DFT results

Calculations on CoTe (P63/mmc) with HSE06 yield a DOS near E_F (about ±0.2 eV) of 0.313 states/eV per atom and a mean carrier speed at the Fermi energy of 5.564 10⁵ m/s.
With r2SCAN, we obtain for tetragonal SnSe3 (tin selenide) (P4/mmm) (remark: doubtful) a DOS near E_F (about ±0.2 eV) of 0.502 states/eV per atom and a mean carrier speed at the Fermi energy of 9.522 10⁵ m/s.